DFT results

1. K2WO3S [C2/m]: r2SCAN meta-GGA energy offset between the first and second valence bands 0.22 eV
2. ordered Mg0.5Cd0.5S [C2/m]: r2SCAN meta-GGA energy offset between the first and second valence bands 0.01 eV
3. AgTaF6 [P-31c]: r2SCAN meta-GGA energy offset between the first and second valence bands 0.00 eV
4. NaAg2AsCl6 [R3]: r²SCAN+rVV10 energy offset between the first and second valence bands 0.00 eV
5. RhSeF [P3m1]: r²SCAN+rVV10 energy offset between the first and second valence bands 1.55 eV
6. PbCdTeO6 [P-31c]: r2SCAN meta-GGA energy offset between the first and second valence bands 0.01 eV
7. Ba2AgBiO6 [C2/m]: r2SCAN meta-GGA energy offset between the first and second valence bands 0.06 eV
8. kesterite-type Cu2ZnSnS4: r2SCAN meta-GGA energy offset between the first and second valence bands 0.00 eV